First-principles data

Formula	Symmetry	Theory	K EFG V_zz [10²¹ V/m²]	Asymmetry parameter of the electric field gradient at the potassium site	³⁹K NQR frequency [MHz]	³⁹K quadrupolar coupling constant [MHz]
KGeIO6	P312, No. 149	r²SCAN	-2.75	0.00	2.00	4.00